PET-OMAD-S (machine-learned potential) run on rhombohedral Ba2PCl (R-3m) finished: average κL at room temperature = 1.582 W/(m·K), phonon thermal conductivity κph in the plane normal to c at room temperature = 1.966 W/(m·K), κph ∥ c at room temperature = 0.814 W/(m·K), average lattice thermal conductivity of the isotopically pure crystal at room temperature = 1.587 W/(m·K)
PET-OMat-S (machine-learned potential) run on rhombohedral ZrTiC (R3m) finished: V/N = 15.2 Å^3/atom